{"compound": "Zr3N2", "space_group": "Fddd", "method": "r2SCAN", "mass per unit volume [g cm⁻³]": 6.85, "formation energy with respect to competing phases [meV per atom]": 8, "E_coh [eV/atom]": 6.93, "DOS at the Fermi level [per eV per atom]": 0.37}
{"compound": "Al7Ga8ZnPbAg15Se32", "space_group": "No. 81", "method": "HSEsol", "net magnetic moment μ [Bohr magnetons per atom]": 0.00}